Simulation summary

[r2SCAN+rVV10 on r2SCAN geometries] clean Ge(100) (p(2×2), buckled dimers), recoil ejection of Ge from the surface, Ge in the outermost position with 3 Ge–Ge bonds to the surface, given a kick 50° off the outward normal in a randomly chosen open azimuth, supercell area 1.28 nm², 0 K (remark: the same calculation in r2SCAN missed its lab check on differences between elements' cohesive energies): energy required to fully detach neutral Ge without re-optimisation of any atomic positions = 5.29 eV
[optB88-vdW//rev-vdW-DF2] Al–(Me-amd) bond cleavage in Al(Me-amd)(CH3)2* on Al-terminated NiAl(100), giving Al(CH3)2* + Me-amd*, Me-amd: N,N'-dimethylacetamidinate (remark: the same calculation in rev-vdW-DF2 missed its lab check; the barrier may be far too high, as the path may not begin at the reactant's lowest pose): activation barrier relative to the adsorbed reactant = 0.70 eV, energy of the activated complex relative to the reactant in the gas phase = -2.47 eV
[LC-ωPBE-D3(BJ)/SMD//B3LYP-D4] aqueous Si-Ge scission with OH⁻ as the etching species (SiH2(GeH3)-GeH3 cluster for SiGe), 2 additional explicit water molecules, 1 M etchant, associative mechanism (remark: this method missed its lab check): Gibbs free energy change from the separated reactants to the product complex at 25 °C = -54.4 kJ mol⁻¹
[G0W0@ωB97X-D3(BJ)//ωB97X-D3(BJ)] gaseous Cu(NH3), name: amminecopper (remark: not checked against measurements): ionisation energy of occupied level 1, counted from the highest, degenerate levels grouped = 5.6 eV, ionisation energy of occupied level 2, counted from the highest, degenerate levels grouped = 8.0 eV, ionisation energy of occupied level 3, counted from the highest, degenerate levels grouped = 8.5 eV, ionisation energy of occupied level 4, counted from the highest, degenerate levels grouped = 8.8 eV, ionisation energy of occupied level 5, counted from the highest, degenerate levels grouped = 13.1 eV, ionisation energy of occupied level 6, counted from the highest, degenerate levels grouped = 13.5 eV
[HSE06 ΔSCF on r2SCAN+rVV10 geometries] amorphous HfO2 with 6.7 F atoms/nm², surface O atom (bonded to O and 3 Hf; 3.6 Å below the adsorbate-free surface's top heavy atom; one of 2 alike) beside reacted XeF2 (split into Xe (with no bond to the surface) and 2 × F (on Hf)), θ = 0.84 nm⁻² (remark: its lab check passed, but had no case like this; one small patch, and a learned potential made the glass; the surface is metastable, as it has a lower form; other products may be lower; less sure, as electrons probably drifted into a level that the hole pulls down): O 1s BE (vs. E_vac of the adsorbate-free surface, one-point calibration to experiment) = 538.79 eV, O 1s relative binding energy (substrate line set to zero) = 3.16 eV
[RPBE//rev-vdW-DF2] decomposition of surface-bound CH3OH to surface-bound CH2OH and H on Ru(10-15) with 5.9 coadsorbed C2H5 per nm², slab cell with a surface area of 1.35 nm² (remark: the layer has a lower arrangement that the search missed; the barrier may be too high, as the path starts above the reactants' lowest state; the layer rearranges into a higher form than its reference, and a lower one may exist; the search may have missed a lower arrangement of the layer; the reactant is unbound in this method, so this means little): activation barrier relative to the adsorbed reactant = 1.47 eV
[r2SCAN on r2SCAN+rVV10 geometries] non-crystalline MgAl2O4, one triplet O2 molecule, at one cell's bottleneck, in a ring of 3 Al, 2 Mg and 5 O atoms, centred 1.61 Å from the nearest atom of the undisturbed glass, closest contact O to O 2.21 Å (remark: not checked against measurements; a learned potential made the glass; bonds of the glass change; the search can miss sites where the gas takes an electron or reacts; for the intact gas, which may also react with the glass; the gas is partly an ion, which semilocal DFT favours; a lower path may be missing): permeation barrier (highest point on the lowest-barrier path through the glass, relative to the free gas) = 3.48 eV, diffusion barrier (highest point on the lowest-barrier path through the glass, relative to the lowest-energy site) = 2.83 eV
[PBEsol on HSE06 geometries] HfO4Zr (No. 7), F–Y defect pair (F_{O}–Y_{Hf}), polar orthorhombic, layer-by-layer Hf/Zr ordering on (001), defect charge -1, total spin 1/2, O site (nearest neighbors: 1 Hf + 2 Zr, avg. 2.11 Å), defect point group ≈ C1 (remark: this charge is never the stable one): total fluorine spin population = 0.01 electrons, total hafnium spin population = 0.16 electrons, total oxygen spin population = 0.31 electrons, total yttrium spin population = 0.00 electrons, total zirconium spin population = 0.52 electrons
[LAK on r2SCAN geometries] a-InGaZnO (In:Ga:Zn = 5:1:3), O atom (bonded to 3 In; 3.57 Å from the defect) at an O vacancy holding one H (charge -1; as H on metal; the missing O was bonded to 2 In and 2 Zn; nearest metals In at 1.6 Å, In at 2.0 Å, Zn at 2.1 Å, Zn at 3.2 Å and Zn at 3.5 Å) (remark: such values missed their lab check; a learned potential made the glass; metals trap two of the electrons, and in HSE06 such forms are almost never as stable as charge +1): NQCC C_Q for ¹⁷O = 4.02 MHz
[rev-vdW-DF2] the reaction cyclo[CH(O)CH2CH2CHCHCH2CH2CH]* → cyclo[CCH(O)CH2CH2CHCHCH2CH2]* + H* on Rh(100): C-H bond length in the transition state (breaking bond) = 1.48 Å, imaginary frequency of the transition state (magnitude, rigid slab) = 688 cm⁻¹, net charge on the adsorbate at the saddle point (Bader partitioning) = -0.66 e, ZPE correction to the forward barrier = -0.09 eV
[HSE06 on r2SCAN geometries] cubic BN (F-43m) with C on 1.56% of the B sites (1.3×10²¹ cm⁻³), periodic array of neutral dopants, at the undoped r2SCAN lattice, site symmetry 3m, no spin-orbit coupling (remark: not checked against measurements): valence-band shift ΔEv relative to the undoped crystal, aligned at the host cores = 0.053 eV, spectral weight PKm(k) of the valence band edge state = 84 %, projection of the VBM state onto C = 0.6 %, VBM spin splitting (minority − majority) = 0.050 eV, ΔEC on doping (host-core aligned) = 0.003 eV, spectral weight retained by the conduction band edge = 93 %
[HISS] Ge_db + H (site back-bonded to three Ge) near the interface of a GeO2 film on a Ge(001) substrate, d_int = 1.4 Å (in Ge, from interface #2) (remark: one site in one model; a lower structure may be missing; not checked against measurements): H binding energy at fixed charge state q = 0 (free-atom reference, positive = bound) = 2.95 eV, energy gained on binding a free hydrogen atom when the Fermi level lies at the valence band maximum of germanium = 2.95 eV, binding energy relative to an isolated H atom with the Fermi level at Ge midgap (positive = bound) = 2.84 eV, binding energy Eb with respect to a free H atom (EF at the Ge CBM, Eb > 0 if bound) = 2.38 eV